Calculations on an O atom (bonded to 2 In and 2 Zn; 3.53 Å from the defect) at interstitial H (charge +1; as a hydroxyl; nearest metals Zn at 2.5 Å, In at 2.8 Å, In at 2.8 Å, Ga at 3.0 Å and In at 3.1 Å) in amorphous InGaZnO<sub>4</sub> quenched at 270 K/ps with r2SCAN (remark: not checked against measurements; a learned potential made the glass; without the cell's charged background, about 0.2 eV higher per unit of positive charge; with the core hole its sign may differ) yield an initial-state O 1s core-level shift (CLS) from the mean O binding energy in the defect-free film of -0.14 eV and an initial-state contribution to the O 1s binding energy shift, referenced to the same atom with no defect present of 0.39 eV. With transition-state theory on CCSD(T)//PBE0-D3(BJ), we obtain for the gas-phase reaction SiH3(NC4H8) → SiH2 + pyrrolidine (NC4H8: pyrrolidino) (remark: not checked against measurements; the saddle lies below the separated products) a log10 of the first-order rate coefficient at the high-pressure limit, in s⁻¹, at 200 °C of -17.4, a log10 of the first-order rate coefficient at the high-pressure limit, in s⁻¹, at 300 °C of -11.9 and a log10 of the first-order rate coefficient at the high-pressure limit, in s⁻¹, at 400 °C of -8.1. With HSE06, we obtain for fluorine substituting for oxygen in amorphous Ga<sub>2</sub>O<sub>3</sub> (at an O site originally bonded to Ga at 1.81 Å, Ga at 1.87 Å, Ga at 1.92 Å) (remark: a learned potential made the glass; not checked against measurements; one site in one model; includes a lasting rearrangement of the glass) a (+1/−1) thermodynamic transition level below the conduction band edge of 0.10 eV. Calculations on the gas-phase reaction Al(N(CH3)2)2Cl → Al(N(CH3)2)Cl + N(CH3)2 with a collision-limit estimate on r²SCAN-D4//PBE0-D3(BJ) with Lindemann falloff (remark: not checked against measurements) yield a log10 of the upper limit to the rate constant in s⁻¹ at 300 °C in 100 Pa of N<sub>2</sub> of -11.7. With r²SCAN+rVV10, we obtain for single-layer α-In<sub>2</sub>Se<sub>3</sub> (at +4% biaxial strain, uniform polarization reversal at fixed lattice, starting with the fourfold metal below and sixfold above, s is the path length over all atoms) (remark: not checked against measurements) a vacuum-to-vacuum electrostatic potential step (top minus bottom, s = 2.16 Å) of -0.31 V and a vacuum-to-vacuum electrostatic potential step (top minus bottom, s = 2.46 Å) of 0.00 V. With PBE0-D3(BJ)/SMD//B3LYP-D4 with 12 explicit outer waters, we obtain for the acid dissociation [MoO<sub>2</sub>(O<sub>2</sub>)(H<sub>2</sub>O)<sub>2</sub>] ⇌ [MoO<sub>2</sub>(O<sub>2</sub>)(OH)]⁻ + H<sub>2</sub>O + H⁺ in aqueous solution (ligand, in any protonation state: peroxide) (remark: the same calculation in ωB97M-V/SMD missed its lab check; the method's mean absolute error on like measurements is 2.2 log units) an acid ionization constant (pK_a) at 25 °C of 0.1. Calculations on the reaction N-MoCl4* + NH3 → N-MoCl3(NH2)* + HCl (co-reactant's ligand exchange; following N-H* + MoCl5 → N-MoCl4* + HCl; the grafted Mo is bonded to one N of the surface; one surface proton has also moved) on β-Si<sub>3</sub>N<sub>4</sub>(0001) with mixed NH<sub>2</sub> (6.0 per nm²) and NH (6.0 per nm²) termination (1.50 nm² cell) with r²SCAN+rVV10 (remark: not checked against measurements; other bonds change too) yield an energy of the separated products relative to the separated reactants of 0.69 eV, an E(adsorbed products) − E(separated reactants), before desorption of -0.04 eV and an energy needed to release the adsorbed product into the gas phase of 0.73 eV. With transition-state theory on HSE06-D3(BJ)//r²SCAN+rVV10, we obtain for the reaction C4H12NSi* + H2O → C4H13NOSi + H* at a full inhibitor layer of bis(dimethylamino)dimethylsilane (bound by SiMe2(NMe2)2 + H* → SiC4H12N* + C2H7N; 1.8 per nm²) on amorphous Al2O3 with 7.2 OH per nm² (1.11 nm² cell, gas at 10 Pa) (remark: r2SCAN+rVV10 missed its lab check on layers' densities and losses; a higher saddle may lie on the way; one patch of a glass that a learned potential made; the slab has a lower form; with estimated vibrations) a log10 of the rate constant from the adsorbed state in s⁻¹ at 250 °C of -5.5. Calculations on the gas-phase dissociative ionization e⁻ + Ir(MeCp)(C2H4) → Ir(C2H4)⁺ + MeCp + 2 e⁻ with PBE0-D3(BJ)//ωB97X-D3(BJ) (remark: not checked against measurements) yield a thermochemical reaction threshold ΔE(0 K) of 11.40 eV. Calculations on the reaction cyclo[C(CF3)CHC(CF3)OSiO]* → SiOC(CF3)(CHC(CF3)(O))* on Rh(211) with optB88-vdW//rev-vdW-DF2 (remark: the same calculation in rev-vdW-DF2 missed its lab check) yield an activation energy from the adsorbed reactant of 0.54 eV. With RPA@PBEsol//r²SCAN+rVV10, we obtain for SiH3(NMe2) adsorbed on Si(100)-(2×1), with one H on each dimer atom (coverage 0.85 per nm², intact) (remark: not checked against measurements) an electronic adsorption energy ΔE<sub>ads</sub>, exothermic negative of -0.27 eV. With HSE06, we obtain for wurtzite-structure AlN containing 8.33 at.% lithium and 8.33 at.% tantalum relative to total cations (stress-free, one quasi-random Al40Li4Ta4N48 cell) a static dielectric constant perpendicular to c at fixed strain of 8.84 and a static dielectric constant along c at fixed strain of 13.48. Calculations on the reaction O-Si(nPr)Cl2* + H → O-Si(nPr)Cl* + HCl (ligand's removal by a hydrogen atom; following O-H* + Si(nPr)Cl3 → O-Si(nPr)Cl2* + HCl; the grafted Si is bonded to one O of the surface) on low-cristobalite SiO<sub>2</sub>(101) with 4.9 single silanol groups per square nanometre (1.63 nm² cell) with ωB97M-V//r²SCAN+rVV10 (remark: not checked against measurements) yield an adsorption energy before reaction, E(adsorbed) − E(separated) of 0.03 eV, an energy of the separated products relative to the separated reactants of 0.55 eV, an E(adsorbed products) − E(separated reactants), before desorption of 0.26 eV and an energy needed to release the adsorbed product into the gas phase of 0.29 eV. With B2GP-PLYP-D3(BJ)//ωB97X-D3(BJ), we obtain for the gas-phase dissociative electron attachment e⁻ + TeH(NHMe) → TeH + NHMe⁻ (remark: not checked against measurements) a thermochemical reaction threshold ΔE(0 K) of 1.50 eV. With LAK on r²SCAN geometries, we obtain for an O atom (bonded to 2 In and 1 Ga; 3.08 Å from the defect) at an O vacancy (charge +2; the missing O was bonded to 1 In and 2 Ga; nearest metals In at 1.8 Å, Ga at 1.9 Å, Ga at 2.2 Å, Ga at 3.5 Å and Zn at 3.7 Å) in amorphous In-Ga-Zn oxide (In:Ga:Zn = 1:2:1) (remark: such values missed their lab check; a learned potential made the glass; includes a lasting rearrangement of the glass) a ¹⁷O quadrupolar coupling constant C_Q of 3.21 MHz. Calculations on the gas-phase reaction MoCpEt(CO)3 → MoCpEt(CO)2 + CO with a collision-limit estimate on PBE0-D3(BJ) (remark: not checked against measurements) yield an upper-limit estimate of log10(k<sub>∞</sub> / s⁻¹) at T = 200 °C of 5.7, an upper-limit estimate of log10(k<sub>∞</sub> / s⁻¹) at T = 300 °C of 7.9 and an upper-limit estimate of log10(k<sub>∞</sub> / s⁻¹) at T = 400 °C of 9.3. Calculations on the fcc Ir(111) / CsCl-type RuSi(110) junction (listed from the bottom up, matched at 13:7 surface cells, strained by up to 1%, close-packed rows parallel) with r2SCAN (remark: an idealized interface) yield an Ir–RuSi interlayer spacing (Ir bottom, RuSi top) of 2.20 Å, a minimum Ir–Si distance across the lower Ir/upper RuSi interface of 2.44 Å and a minimum Ir–Ru distance across the lower Ir/upper RuSi interface of 2.66 Å. Calculations on the reaction Si2H6* → 2 SiH3* on Mo/Si-terminated tetragonal MoSi2(110) with harmonic transition-state theory on optB88-vdW//rev-vdW-DF2 (remark: the same calculation in rev-vdW-DF2 missed its lab check on barriers; it probably has a faster way to split) yield a log10 of the reverse rate constant in s⁻¹ at 300 °C, per site at unit coverages of 8.7 and a log10 of the reaction probability per gas-surface collision at 300 °C of 0.0. Calculations on the gas-phase dissociative ionization e⁻ + SnMe2Br2 → SnMe2Br + Br⁺ + 2 e⁻ with ωB97M-V//ωB97X-D3(BJ) (remark: not checked against measurements) yield a thermochemical reaction threshold ΔE(0 K) of 15.12 eV. With r²SCAN + Landauer transport, we obtain for the H interstitial at the Σ5 (310)[001] symmetric tilt GB of CsCl-structured RuAl (1.18 solute atoms per nm²) (remark: this method missed its lab check on pure metals' clean boundaries; may not be converged) a RA_doped − RA_clean of -0.2 fΩ m², a Sharvin-corrected specific resistance of 2.18 fΩ m², an average reflection probability R of 74.0 % and a ballistic Landauer conductance per unit area of 0.3398 ×10¹⁵ S/m². Calculations on the electron-impact fragmentation of GeH(OH)<sub>3</sub> gas into the cation Ge(OH)<sub>3</sub>⁺ and the atomic anion H⁻ with CCSD(T)//ωB97X-D3(BJ) (remark: not checked against measurements) yield a thermochemical reaction threshold ΔE(0 K) of 10.50 eV. Calculations on Mg-doped wurtzite ZnO with Mg on 25% of cation sites (stress-free, one quasi-random Zn36Mg12O48 cell) with LDA (remark: not checked against measurements) yield a kt2 (electromechanical coupling) of 10.5 %. With r²SCAN+rVV10, we obtain for W_3 cluster on the clean TaC(100) surface (lowest form found, unreacted with the surface) (remark: this method missed its lab check) an energy gain per atom on clustering of isolated adatoms (positive if clustering is favourable) of 1.52 eV, an E<sub>detach</sub> (one atom to an isolated adatom) of 2.20 eV, an excess energy per atom relative to the bulk metal of 2.55 eV and an E<sub>bind</sub> per atom, free-atom reference (positive = stable) of 5.81 eV. Calculations on an O atom (bonded to 1 In and 3 Zn; 2.67 Å from the defect) at an O vacancy (charge +2; the missing O was bonded to 4 Zn; nearest metals Zn at 2.0 Å, Zn at 2.1 Å, Zn at 2.2 Å, Zn at 2.8 Å and Zn at 3.3 Å) in amorphous oxide with a metal composition of In:Ga:Zn = 1:1:4 with r2SCAN (remark: such values missed their lab check; a learned potential made the glass) yield a ¹⁷O quadrupolar coupling constant C_Q of -1.41 MHz and an electric-field-gradient (EFG) asymmetry η of 0.81. With harmonic transition-state theory on r²SCAN+rVV10//rev-vdW-DF2, we obtain for W(CH<sub>3</sub>)<sub>2</sub>(a) + H(a) → W(CH<sub>3</sub>)(a) + CH<sub>4</sub>(a) on tetragonal WSi<sub>2</sub>(112) (Si-terminated) (remark: the same calculation in rev-vdW-DF2 missed its lab check on barriers; a much lower path may exist) a log10 of the forward reaction rate per site in s⁻¹ at unit coverages and 200 °C of -1.8, a log10 of the forward reaction rate per site in s⁻¹ at unit coverages and 300 °C of 1.0, a log10 of the forward reaction rate per site in s⁻¹ at unit coverages and 400 °C of 2.9 and a log10 of the reverse rate constant in s⁻¹ at 300 °C, per site at unit coverages of 1.8. Calculations on an In atom (bonded to 5 O; 3.55 Å from the defect) at an O vacancy holding one H (charge +1; as H on metal; the missing O was bonded to 2 In, 1 Ga and 1 Zn; nearest metals Ga at 1.9 Å, In at 2.4 Å, In at 2.5 Å, Zn at 2.6 Å and In at 3.4 Å) in amorphous oxide with a metal composition of In:Ga:Zn = 3:1:1 with r2SCAN (remark: not checked against measurements; a learned potential made the glass; without the cell's charged background, about 0.2 eV higher per unit of positive charge; with the core hole its sign may differ) yield an initial-state In 1s core-level shift (CLS) from the mean In binding energy in the defect-free film of 0.20 eV and an initial-state contribution to the In 1s binding energy shift, referenced to the same atom with no defect present of 0.20 eV. With r²SCAN-D4//ωB97X-D3(BJ), we obtain for the gas-phase dissociative electron attachment e⁻ + RhCp(CO)(PMe3) → RhCp(PMe3)⁻ + CO (remark: not checked against measurements) a thermochemical reaction threshold ΔE(0 K) of 2.04 eV. With HSE06, we obtain for V<sub>Si</sub>-Cl<sub>C</sub> in 4H-carborundum (4H polytype, charge +1, spin 1, on the hexagonal site of Si and the quasi-cubic site of C, about Cs symmetry) (remark: such values missed their lab check; not corrected for spin contamination) an axial ZFS D<sub>SS</sub> from the spin-spin interaction alone of 1861 MHz and a magnitude of the transverse zero-field splitting from dipolar spin-spin coupling alone of 323 MHz. With transition-state theory on HSE06-D3(BJ)//r²SCAN+rVV10 with a ωB97M-V cluster correction, we obtain for the reaction H* + H* → H2(g) (recombinative desorption) at two bonded surface atoms (Ge-H and Sn-H) on H-covered Ge(110) (1.36 nm² cell) (remark: r2SCAN+rVV10 missed its lab check on barriers; a higher saddle may lie on the way; the surface rearranged as it relaxed) a log10[k(300 °C)/s⁻¹] of -5.0, a log10[k(400 °C)/s⁻¹] of -2.2 and a log10[k(500 °C)/s⁻¹] of -0.2. Calculations on CH<sub>3</sub>N(C)CH<sub>2</sub>CN(CH)CH<sub>3</sub>_ads on cobalt (0001) with optB88-vdW//rev-vdW-DF2 (remark: the same calculation in rev-vdW-DF2 missed its lab check) yield an energy of formation from CH<sub>4</sub>(g), NH<sub>3</sub>(g) and H<sub>2</sub>(g) of 6.79 eV. With r²SCAN+rVV10, we obtain for wurtzite-structure AlN containing 25 at.% zinc and 25 at.% tin relative to total cations (stress-free, one quasi-random Al24Zn12Sn12N48 cell) a volume/cation of 23.67 Å^3, a c-to-a ratio of 1.614 and a u<sub>avg</sub> (wurtzite internal parameter) of 0.3789. With r²SCAN-D4//ωB97X-D3(BJ), we obtain for the gas-phase ion-pair formation e⁻ + AlCl3(SMe2) → AlCl2(SMe2)⁺ + Cl⁻ + e⁻ (remark: not checked against measurements) a thermochemical reaction threshold ΔE(0 K) of 7.67 eV.